## methylated amorphous SiO2 (a model of SiOCH), with 2.8 Si-CH3 and 1.4 OH per nm², reaction O-H* + SiH4 → O-SiH3* + H2, 1.45 nm² cell
rev-vdW-DF2//r2SCAN+rVV10 results
remark: not checked against measurements; one patch of a glass that a learned potential made; the slab may have a lower form
final-state energy with products adsorbed, relative to reactants at infinite separation: -0.96 eV
reaction energy between isolated reactants and isolated products: -0.92 eV
reaction energy for desorption of the gaseous product: 0.05 eV

## rutile TiO$_2$, (100) film strained 25% of the way to the lattice of RhO2, space group Pnnm, the ideal rutile cell's axes
r2SCAN+rVV10 results
remark: not checked against measurements
unit-cell dimension a: 4.574 Å
lattice constant b: 4.556 Å
c-axis lattice constant: 2.984 Å
volume per formula unit: 31.09 Å³